Calculated properties

W3B2 (P4/mbm), (101) surface, 9.7 Å film / GGA-PBEsol / surface energy: 3.70 J/m2
cesium bromide(10-10) surface (P63/mmc, hexagonal), 12.9 Å film / r2SCAN meta-GGA / surface energy: 0.15 J/m2
BaPdP (P63/mmc), (11-20) surface, 4.2 Å film / GGA-PBEsol / surface energy: 0.92 J/m2
CaY2Ag6 (P6/mmm), (10-10) surface, 14.0 Å film / r2SCAN meta-GGA / surface energy: 1.09 J/m2
Ni2SnAs(001) surface (Pmmn, orthorhombic), 13.0 Å film / HSE06 hybrid DFT (remark: doubtful: it includes the strain energy of another functional's geometry) / surface energy: 1.12 J/m2
PtCuAl3(11-20) surface (P3m1, trigonal), 8.4 Å film / AM05 (remark: doubtful: it includes the strain energy of another functional's geometry) / surface energy: 1.50 J/m2
Ca6ZnAl (I4/mmm), (100) surface, 5.3 Å film / GGA-PBEsol / surface energy: 0.59 J/m2
ZrNi5B2 (Immm), (100) surface, 6.7 Å film / HSE06 hybrid DFT (remark: doubtful: it includes the strain energy of another functional's geometry) / surface energy: 2.45 J/m2
delafossite ScCuO2(11-20) surface (R-3m, rhombohedral), 8.0 Å film / PET-OMAD-S+D3(BJ) (machine-learned potential) / surface energy: 1.51 J/m2
aluminum niobate(110) surface (I41md, tetragonal), 9.1 Å film / r2SCAN+D3(BJ) / surface energy: 1.30 J/m2
Pt5Ni (P-62m), (10-10) surface, 12.2 Å film / GGA-PBEsol / surface energy: 2.21 J/m2
zirconium titanate(110) surface (I41md, tetragonal), 7.1 Å film / DFT-LDA (remark: doubtful: it includes the strain energy of another functional's geometry) / surface energy: 1.29 J/m2
MgZn5O6(100) surface (C2/m, monoclinic), 12.8 Å film / r2SCAN meta-GGA / surface energy: 0.87 J/m2
PbSnS2(100) surface (Pmmn, orthorhombic), 6.2 Å film / PET-MAD-S 1.6 (machine-learned potential) / surface energy: 0.56 J/m2
germanium dioxide(100) surface (C2/m, monoclinic), 13.7 Å film / GGA-PBEsol / surface energy: 0.82 J/m2
LaAgSeTe (R-3m), (11-20) surface, 4.7 Å film / r2SCAN meta-GGA / surface energy: 0.38 J/m2